Within HSE06, Pd substituting for Mg (Pd_Mg) in MgO (charge -1, spin 1/2, about D4h symmetry, nucleus: Mg with 6 O at 1.99 to 2.12 Å, 4.23 Å from the atom with the most spin, mean of 4 alike) (remark: the isotropic part lacks core polarization) is found to have a ²⁵Mg principal hyperfine coupling constant of smallest magnitude of -2.73 MHz, a ²⁵Mg principal hyperfine coupling constant of intermediate magnitude of -2.73 MHz and a principal value of A(²⁵Mg) with the greatest magnitude of -3.64 MHz.